Calculated properties

At the r²SCAN level, a neutral Al vacancy in Mg2Al4Si5O18 (Cccm) (site 8k at 0.25 0.25 0.25, Al-rich) shows a formation energy without structural relaxation of 13.97 eV and a change in total magnetic moment of 1 Bohr magnetons.
According to r²SCAN, a neutral missing O atom (VO) in orthorhombic Sr<sub>2</sub>LaTa<sub>3</sub>O<sub>11</sub> (Immm) (Wyckoff position 4j (0.5, 0, 0.12), O-rich limit) has a formation energy without structural relaxation of 6.54 eV and a change in total magnetic moment of 0.0 Bohr magnetons.
According to r²SCAN, a neutral Ru vacancy in RuSb (Pnma) (Ru-rich) has a formation energy without structural relaxation of 0.06 eV and a change in total magnetic moment of 0.0 Bohr magnetons.
According to r²SCAN, a neutral missing La atom (VLa) in orthorhombic LaPtGa (Pnma) (μ_La at the La-rich limit) has a formation energy without structural relaxation of 3.69 eV and a change in total magnetic moment of 0.0 Bohr magnetons.
At the r²SCAN level, a neutral missing O atom (VO) in kappa-phase Zr<sub>9</sub>Mo<sub>4</sub>O<sub>3</sub> (μ_O at the O-rich limit) shows a formation energy without structural relaxation of 6.36 eV and a change in total magnetic moment of 0.0 Bohr magnetons.
At the r²SCAN level, a neutral Ge vacancy in FeGe2 (I4/mcm) (Ge-rich) shows a formation energy without structural relaxation of 1.55 eV and a change in total magnetic moment of 0.0 Bohr magnetons.
According to r²SCAN, a neutral missing P atom (VP) in cubic Y<sub>6</sub>Zn<sub>23</sub>P (Fm-3m) (μ_P at the P-rich limit) has a formation energy without structural relaxation of 3.60 eV.
According to r²SCAN, a neutral missing O atom (VO) in delafossite copper scandium oxide (R-3m) (μ_O at the O-rich limit) has a formation energy without structural relaxation of 6.17 eV and a change in total magnetic moment of 0.0 Bohr magnetons.
According to r²SCAN, a neutral missing O atom (VO) in pseudowollastonite-type strontium metasilicate (8f position, fractional coordinates 0.11, 0.31, 0.75, oxygen-rich environment) has a formation energy without structural relaxation of 6.60 eV and a change in total magnetic moment of 0.0 Bohr magnetons.
According to r²SCAN, a neutral missing O atom (VO) in monoclinic CaCuP<sub>2</sub>O<sub>7</sub> (P2<sub>1</sub>/c) (4e (0.5, 0.65, 0.15), O-rich environment) has a formation energy without structural relaxation of 4.79 eV and a change in total magnetic moment of 0.0 Bohr magnetons.
According to r²SCAN, a neutral missing O atom (VO) in orthorhombic LaGdHf<sub>2</sub>O<sub>7</sub> (Imma) (4e (0, 0.25, 0.83), O-rich environment) has a formation energy without structural relaxation of 6.73 eV and a change in total magnetic moment of 0.0 Bohr magnetons.
According to r2SCAN+rVV10, a neutral missing Sb atom (VSb) in tetragonal Al<sub>2</sub>SbP (I-42d) (μ_Sb at the Sb-rich limit) has a formation energy without structural relaxation of 4.51 eV and a change in total magnetic moment of 1 Bohr magnetons.